Calculated properties

With LAK with a full core hole on r2SCAN geometries, we obtain for an O atom (neighbours Ga at 1.85 Å (which has 4 O), Zn at 1.94 Å (5 O), In at 2.13 Å (6 O)) in amorphous InGaZnO4 with a low mass density of 5.53 g cm⁻³ (pristine structure from quench run 1, 1 eV line broadening, absolute energy scale set by the measured peak of ZnO) (remark: such values missed their lab check; a learned potential made the glass) a photon energy at which the O K-edge absorption cross section first reaches 0.25 Mb of 531.71 eV, an O K-edge absorption centroid position in the 528–548 eV window of 538.27 eV, an oxygen K-edge absorption peak energy (1st of 2 peaks) of 534.4 eV and an O K-edge photoabsorption peak location (no. 2 of 2) of 537.7 eV.